First-principles data

Task: estimate the r2SCAN+rVV10 result for the reaction Si-Si + CH3OH → Si-OCH3 + H-Si of one molecule with one Si-Si bond in hydrogenated amorphous silicon (a-Si:H) containing 10% hydrogen (H12Si108 supercell) (at one 2.38 Å bond picked as typical, with the attacked Si bonded to 4 Si, and the leaving Si to 4 Si at angles of 96°, 110° and 131° to the bond, with the molecule beside it, before it reacts) (remark: a learned potential made the glass).
Answer: d(Si_attacked–Si_leaving) 2.37 Å, d(Si–O) between the attacked atom and the O from the molecule 7.97 Å, O–H distance (O from the molecule, H the transferred atom) 0.97 Å and interatomic distance between the departing Si and the migrating H 7.14 Å